DFT results

Within the study of adsorption in HSE06 (starting from r²SCAN's structures), the (010) face of InGaTe3 (Cc) is found to have an E_ads of CO (HSE06) of -0.21 eV.
Within r²SCAN+rVV10, CdZrBr6 (P-31c) is found to have an average volume per atom of 31.0 Å³/atom.
Fe8Al (R-3) (elements: metals) was studied in r2SCAN, where its formation energy E_f of the most favorable swap defect between two different elements equals 0.03 eV.
Within MS2, B at an interstitial site (B_i) in L13 Pt3Cu is found to have a binding energy of an extra boron atom to the host lattice of -0.32 eV, an effective volume of one added boron atom of 9.7 Å³ and a total magnetic moment of the cell with one extra B atom relative to the pristine cell of 0.00 μ_B.
A neutral vacancy on the O sublattice (VO) in Pb2Mg(BO3)2 (C2/c) (O-rich) was studied in r2SCAN, where its defect formation enthalpy ΔHf equals 5.54 eV.
The (210) surface of TaNb6Au (Pm-3) was studied in r2SCAN, where its work function Φ equals 3.91 eV.
ScRh2Al (Fm-3m) was studied in r2SCAN, where its bulk modulus B equals 180 GPa.
Within r2SCAN, CaReB4 (Cmmm) is found to have a net magnetic moment μ of 0.00 μB/atom.